Simulation summary

* Pb2CdSnTe4 in R3m, (11-20)-oriented surface, 6.7 Å film: hybrid DFT (HSE06) theoretical direct band gap 0.745 eV
* BaZn2Sb2 in P-3m1, (11-20)-oriented surface, 4.5 Å film: hybrid DFT (HSE06) theoretical direct band gap 1.950 eV
* silicon monosulfide (SiS) in Cmc21, freestanding sheet, 1 layer: MS-B86bl theoretical direct band gap 0.678 eV
* In4AlN5 in I-4m2, (100) surface, 6.9 Å film: WC (remark: doubtful: the cells may differ in a second way, such as a distortion that only some of them made, so their differences needn't come from the stated change) theoretical direct band gap 0.634 eV
* BaCuAs in P213, (001)-oriented surface, 9.9 Å film: hybrid DFT (HSE06) theoretical direct band gap 1.712 eV
* CsKNaP in P-3m1, (10-10)-oriented surface, 4.5 Å film: DFT (r2SCAN) theoretical direct band gap 0.323 eV
* Sr2HgAsSb in Cmc21, (100)-oriented surface, 9.2 Å film: sX-LDA theoretical direct band gap 1.304 eV
* BaCu2S2 in Pnma, (001) surface, 5.1 Å film: DFT (r2SCAN) theoretical direct band gap 0.892 eV [expt.: bulk BaCu2S2 (α, Pnma): band gap = 2.3 eV]
* Ba2AuN2 in C2/c, (010)-oriented surface, 8.5 Å film: hybrid DFT (HSE06) theoretical direct band gap 0.376 eV
* Ga2BAs2Sb in Imm2, (100)-oriented surface, 3.9 Å film: hybrid DFT (HSE06) theoretical direct band gap 2.210 eV
* LaAt3 in Cmcm: r2SCAN+D3(BJ) theoretical direct band gap 2.034 eV
* K2NaNbSe4 in I-42m, (100)-oriented surface, 15.9 Å film: hybrid DFT (HSE06) (remark: doubtful: the cells may differ in a second way, such as a distortion that only some of them made, so their differences needn't come from the stated change) theoretical direct band gap 2.483 eV